First-principles data

Task: estimate the r2SCAN meta-GGA result for B2 LaMg in Pm-3m (crystal structure from r2SCAN).
Answer: ballistic conductance per unit area across the (001) plane 0.411 ×10¹⁵ S/m², ballistic conductance per unit area across the (110) plane 0.475 ×10¹⁵ S/m² and ballistic conductance per unit area across the (111) plane 0.496 ×10¹⁵ S/m²

Q: What does GGA-PBEsol give for TlBi2 in P6/mmm (crystal structure from r2SCAN) (remark: without dispersion, so weakly bound layers or chains may lie too far apart; the lattice has imaginary phonons at 295 K in one or more functionals)?
A: The ballistic conductance per unit area across the (0001) plane is 0.700 ×10¹⁵ S/m², the ballistic conductance per unit area across the (10-10) plane is 0.617 ×10¹⁵ S/m², the ballistic conductance per unit area across the (11-20) plane is 0.642 ×10¹⁵ S/m² and the ballistic conductance per unit area across the (10-11) plane is 0.771 ×10¹⁵ S/m².

Q: What does r2SCAN meta-GGA give for RuAl6 in Cmcm (r2SCAN-relaxed structure, b < a < c)?
A: The ballistic conductance per unit area across the (111) plane is 0.317 ×10¹⁵ S/m².

Task: estimate the r2SCAN meta-GGA result for LiIrGa2 in Fm-3m (remark: not checked against measurements).
Answer: ballistic conductance per unit area across the (001) plane 0.916 ×10¹⁵ S/m², ballistic conductance per unit area across the (110) plane 0.896 ×10¹⁵ S/m², ballistic conductance per unit area across the (111) plane 0.903 ×10¹⁵ S/m² and mean ballistic G/A, averaged over all planes 0.906 ×10¹⁵ S/m²

Q: What does HSE06 hybrid DFT give for ZrRu3C in Pm-3m (crystal structure from r2SCAN)?
A: The ballistic conductance per unit area across the (001) plane is 0.401 ×10¹⁵ S/m², the ballistic conductance per unit area across the (110) plane is 0.373 ×10¹⁵ S/m² and the ballistic conductance per unit area across the (111) plane is 0.381 ×10¹⁵ S/m².

Task: estimate the HSE06 hybrid DFT result for Lu2NiSn6 in Cmmm (r2SCAN structure, axes a < c < b).
Answer: ballistic conductance per unit area across the (111) plane 0.451 ×10¹⁵ S/m²

Task: estimate the HSE06 hybrid DFT result for ZrNiAl-type LaPdSn (crystal structure from r2SCAN).
Answer: ballistic conductance per unit area across the (0001) plane 0.226 ×10¹⁵ S/m², ballistic conductance per unit area across the (10-10) plane 0.111 ×10¹⁵ S/m², ballistic conductance per unit area across the (11-20) plane 0.111 ×10¹⁵ S/m² and ballistic conductance per unit area across the (10-11) plane 0.212 ×10¹⁵ S/m²

Task: estimate the r2SCAN + SOC result for YNiGe2 in Cmcm (at the r2SCAN equilibrium geometry, lattice constants ordered a < c < b).
Answer: ballistic conductance per unit area across the (111) plane 0.543 ×10¹⁵ S/m²

Task: estimate the r2SCAN + SOC result for Nb5Pd4As4 in I4/m (r2SCAN structure).
Answer: ballistic conductance per unit area across the (001) plane 0.324 ×10¹⁵ S/m², ballistic conductance per unit area across the (100) plane 0.271 ×10¹⁵ S/m², ballistic conductance per unit area across the (110) plane 0.269 ×10¹⁵ S/m², ballistic conductance per unit area across the (101) plane 0.320 ×10¹⁵ S/m² and ballistic conductance per unit area across the (111) plane 0.315 ×10¹⁵ S/m²

Task: estimate the LAK result for CuAu3 in Pm-3m (remark: not checked against measurements).
Answer: ballistic conductance per unit area across the (001) plane 0.749 ×10¹⁵ S/m², ballistic conductance per unit area across the (110) plane 0.791 ×10¹⁵ S/m², ballistic conductance per unit area across the (111) plane 0.771 ×10¹⁵ S/m² and mean ballistic G/A, averaged over all planes 0.771 ×10¹⁵ S/m²

Q: What does HSE06 hybrid DFT give for PtPb in P63/mmc (remark: not checked against measurements)?
A: The ballistic conductance per unit area across the (0001) plane is 0.538 ×10¹⁵ S/m², the ballistic conductance per unit area across the (10-10) plane is 0.820 ×10¹⁵ S/m², the ballistic conductance per unit area across the (11-20) plane is 0.811 ×10¹⁵ S/m², the ballistic conductance per unit area across the (10-11) plane is 0.724 ×10¹⁵ S/m² and the mean ballistic G/A, averaged over all planes is 0.717 ×10¹⁵ S/m².

Task: estimate the GGA-PBEsol result for SrIr2B2 in Fddd (r2SCAN structure, axes a < b < c).
Answer: ballistic conductance per unit area across the (111) plane 0.197 ×10¹⁵ S/m²